compound	case	theory	remark	Ga 2p core-level shift (CLS) from the mean Ga binding energy in the pristine film [eV]
amorphous Ga-Zn oxide (Ga:Zn = 5:1)	Ga atom (neighbours O at 1.85, 1.87 and 1.92 Å; H at 1.60 Å; nearest metal Ga at 2.80 Å; 1.6 Å from the defect) at an O vacancy holding one H (charge -1; as H on metal; the missing O was bonded to 3 Ga; nearest metals Ga at 1.5 Å, Ga at 1.5 Å, Ga at 1.8 Å, Ga at 3.3 Å and Ga at 3.5 Å)	HSE06 ΔSCF on r2SCAN geometries	not checked against measurements; a learned potential made the glass; metals trap two of the electrons; without the cell's charged background, about 0.2 eV higher per unit of positive charge	-0.31
amorphous GaZnO_x (Ga/Zn = 1/1)	Ga atom (with a share of the trapped electrons; neighbours O at 1.87, 1.88 and 1.95 Å; nearest metal Zn at 2.39 Å; 1.68 Å from the defect) at an O vacancy (charge 0; the missing O was bonded to 2 Ga and 1 Zn; nearest metals Ga at 1.7 Å, Zn at 1.9 Å, Ga at 2.9 Å, Ga at 3.0 Å and Ga at 3.6 Å)	HSE06 ΔSCF on r2SCAN geometries	not checked against measurements; a learned potential made the glass; includes a lasting rearrangement of the glass	-0.47